First-principles data

With HSE06 hybrid DFT, we obtain for a Hf atom (bonded to 7 O at 2.07 to 2.30 Å; 4.0 Å into the amorphous HfO2 from the SiO2/HfO2 interface nearest the channel's upper face) in a stack of HfO2/SiO2/Si0.5Ge0.5(001) (channel strained to Si) (remark: one small model of the interface; the alloy is an ordered stand-in) a ground-state Hf partial charge from intrinsic atomic orbitals of 1.55 e.
With HSE06 hybrid DFT, we obtain for a Hf atom (bonded to 5 O at 2.01 to 2.13 Å; 2.3 Å from the defect's centre; 1.0 Å into the amorphous HfO2 from the interface) at an O vacancy (charge 0; 0.4 Å into the amorphous HfO2 from the interface) in a stack of amorphous HfO2 film on amorphous In3GaZn2O8 (remark: one small model of the interface) a ground-state Hf partial charge from intrinsic atomic orbitals of 1.54 e.
Calculations on a Hf atom (bonded to 7 O at 2.04 to 2.33 Å; 3.3 Å from the defect's centre; 0.2 Å into the amorphous HfO2 from the interface) at interstitial O (charge 0; 2.2 Å into the amorphous SiO2 from the interface) in a stack of amorphous HfO2 film on amorphous SiO2 with HSE06 hybrid DFT (remark: one small model of the interface) yield a ground-state Hf partial charge from intrinsic atomic orbitals of 1.63 e.
With HSE06 hybrid DFT, we obtain for a Hf atom (bonded to 6 O at 2.02 to 2.16 Å; 2.4 Å from the defect's centre; 3.9 Å into the orthorhombic Hf0.5Zr0.5O2 from the interface) at an O vacancy (charge +2; 4.5 Å into the orthorhombic Hf0.5Zr0.5O2 from the interface) in a stack of orthorhombic Hf0.5Zr0.5O2(100) film on an amorphous SiO2 substrate (remark: one small model of the interface; the alloy is an ordered stand-in; includes a wider rearrangement of the stack) a ground-state Hf partial charge from intrinsic atomic orbitals of 1.51 e.
With HSE06 hybrid DFT, we obtain for a Hf atom (bonded to 7 O at 1.99 to 2.30 Å; 1.3 Å into the amorphous HfO2 from the SiO2/HfO2 interface nearest the channel's lower face) in a stack of La-doped HfO2/SiO2 on Si(001) (remark: one small model of the interface) a ground-state Hf partial charge from intrinsic atomic orbitals of 1.62 e.